Task: estimate the rev-vdW-DF2 result for Mo(NMe2)4 adsorbed on Ru(0001), with a full layer of H in fcc hollows (adsorbed without dissociation, 0.99/nm²) (remark: not checked against measurements; at best metastable, as a reacted form is lower in r2SCAN+rVV10).
Answer: ΔE_ads (negative means binding) -1.28 eV

Task: estimate the PBE0-D3(BJ)//ωB97X-D3(BJ) result for the gas-phase dissociative electron attachment e⁻ + acnac → CH3C(O)CHC(CH3)N⁻ + CH3 (parent molecule: the neutral radical of the 4-methylamino-3-penten-2-onato ligand) (remark: not checked against measurements).
Answer: thermochemical threshold Eth(0 K) 0.84 eV